Computed values

* SrFe2Se6 in P-31m: PBEsol+SOC (remark: doubtful: the cell's symmetry or starting geometry may have kept it from a lower structure) net magnetization 0.19 μB per atom
* ScSb3S2Se2Te2 in Cm: rev-vdW-DF2 directionally averaged hole effective mass (harmonic mean) 0.263 m₀
* cubic PuAl3: HSE03 (remark: doubtful: the cells may be in different spin or electronic states, so their differences needn't come from the stated change) average DOS within approximately ±0.4 eV of the Fermi level 0.577 states/eV per atom, highest spin moment of any atom 5.038 μB
* ordered MgSb0.5As1.5 in Cmc2_1, at p = 1.5 GPa: hybrid DFT (HSE06) average volume per atom 26.7 Å³/atom
* K4F3Br in Pmmm: SOGGA11 calculated smallest direct gap 4.457 eV
* RuFeP4 in P2/m: DFT (r2SCAN) calculated band-gap energy 0.48 eV
* In2Ge2S7 in Fd-3m, at p = 2 GPa: hybrid DFT (HSE06) calculated band-gap energy 0.00 eV
* Fe3PdPtNi7 in Pmmm: DFT (PBEsol) isotropic aggregate VP 5.842 km/s, polycrystalline transverse sound velocity 3.127 km/s, ΘD (elastic) 460.7 K
* Ca2FePbO6 in I4/m: DFT (PBEsol) (remark: not the ground state) average DOS within approximately ±0.2 eV of the Fermi level 0.488 states/eV per atom, near-EF spin polarization -57.46 %, highest spin moment of any atom 2.091 μB
* C5H3I2N in Fmm2: GW (G₀W₀@r2SCAN) calculated smallest direct gap 5.582 eV
* CdBH5 in C2/c, -1% biaxial strain in the (001) plane: GLLB-SC directionally averaged hole effective mass (harmonic mean) 1.161 m₀
* Mo2Ru3IrCo2 in Pmm2: DFT (PBEsol) average volume per atom 13.0 Å³/atom
* Cu4Zn5 in I4/mmm, +2% (001) biaxial strain, out-of-plane dimension fixed: vdW-DF-C09 average DOS within approximately ±0.2 eV of the Fermi level 0.221 states/eV per atom
* PbSnTe2 in P4/mmm: PBE0 (remark: doubtful: it includes the strain energy of another functional's geometry) energy per atom referenced to the Pmm2 atomic arrangement 2.954 meV per atom
* In2Ga5P7 in R3m: MS0 (remark: doubtful: it includes the strain energy of another functional's geometry) formation energy from the elements -0.35 eV per atom
* CdSr2RhO5 in Immm, -1.5% biaxial strain in the (001) plane: DFT (r2SCAN) average volume per atom 13.9 Å³/atom